First-principles data

| Compound | Symmetry | System | Theory | Remark | Result |
|---|---|---|---|---|---|
| alpha-NaVO3 | No. 15 | temp. 300 K | r2SCAN | - | median phonon mean free path for heat conduction 4.2 nm; median lifetime of heat-carrying phonons 1.1 ps |
| Rb2PdI2Br4 | I4/mmm | - | r2SCAN+SOC | The undoped crystal's own electrons and holes change the coefficient by 10 μV/K or more up to 10¹⁸ per cm³ at 300 K, up to 10¹⁹ at 600 K and up to 10²⁰ at 900 K, and the second set's often at heavier doping and lower temperature too. Those values, of which some even have their sign reversed, hang on the gap, and on giving electrons and holes the same relaxation time. r2SCAN usually makes a gap too narrow. HSE06 gives these bands a gap of 0.85 eV | a-axis Seebeck coefficient α_a (undoped, T = 300 K) 69 uV/K |
| P63/mmc RhTe(10-11) on P21/c As2Se3(010) | - | - | r2SCAN+rVV10 | - | interface dipole barrier 0.12 eV |
| C17H13F3N2O3S | No. 2 | - | r2SCAN+rVV10 | - | mean Bader effective charge Q_B of H 0.09 e |
| Am1 Cl6 Li1 Rb2 | No. 225 | - | r2SCAN+rVV10 | - | volume magnetization μ_0M 0.25 T |
| Ba1 Ga3 Ir2 | No. 63 | - | r2SCAN | - | Ir quadrupolar coupling constant C_Q (absolute value) 446 MHz; highest NQR transition frequency for Ir 224 MHz |
| 9R-BaSiO3 | - | Si self-interstitial, under the most favorable growth conditions for the defect | r2SCAN with HSE06 band edges | further charges may be stable | midgap formation energy 2.84 eV |
| Al1 La1 Pt1 Si2 | No. 107 | - | r2SCAN | - | principal component of the electric field gradient at the platinum site -5.80 ×10²¹ V/m²; asymmetry parameter of the electric field gradient at Pt 0.00 |
| C | No. 227 | complex of P on a lattice site and As on a lattice site | HSE06 | - | E_b for p-type limit, E_F = E_v (energy cost of separating the pair) -2.92 eV |
| Br6 Hg1 In2 Na2 | No. 12 | - | r2SCAN+rVV10 | - | principal component of the electric field gradient at the mercury site -4.01 ×10²¹ V/m²; asymmetry parameter of the electric field gradient at Hg 0.92 |
| Ir(001) on a LaScO3(010) substrate | - | - | r2SCAN+rVV10 | - | equilibrium interface separation d_eq 1.60 Å |
| Ir2 O12 Sm5 | No. 12 | - | HSE06 | 4f levels left out | calculated minimum direct band gap 0.95 eV |
| Ni4Au2Ge7 | C2/m | - | r2SCAN | - | principal component of the electric field gradient at the gold site -22.9 ×10²¹ V/m²; asymmetry parameter of the electric field gradient at Au 0.90; Au quadrupolar coupling constant C_Q (absolute value) 302 MHz; highest NQR transition frequency for Au 170 MHz |
| Ca1 Mn3 O12 Sr3 Ti1 | No. 28 | - | r2SCAN | - | antiferromagnetic ordering temperature 95 K; magnetic ordering temperature in the mean-field approximation 189 K; Θ_CW -281 K; bandwidth of spin-wave excitations 43 meV; maximum magnon velocity 12 km s⁻¹; minimum magnon velocity v_min 6.9 km s⁻¹ |
| Ag4 Au1 Pd7 | No. 2 | - | r2SCAN | - | principal component of the electric field gradient at the gold site 3.54 ×10²¹ V/m²; asymmetry parameter of the electric field gradient at Au 0.43; Au quadrupolar coupling constant C_Q (absolute value) 46.9 MHz; highest NQR transition frequency for Au 24.1 MHz |
| Ag1 Ba2 Mg1 | No. 160 | - | r2SCAN+rVV10 | - | d_NN(Mg–Ag) 2.81 Å; d_NN(Ba–Ag) 3.61 Å; d_NN(Ba–Mg) 3.61 Å |